Calculated properties

Within GLLB-SC, SnGeSSe (Pm) (+0.75% shear strain between [100] and [001]) is found to have a computed bandgap of 0.72 eV.

Within HSE06 hybrid DFT, In₂Al₄As₅Sb (P3m1, no. 156) (under an applied pressure of 2 GPa) is found to have a computed bandgap of 1.31 eV.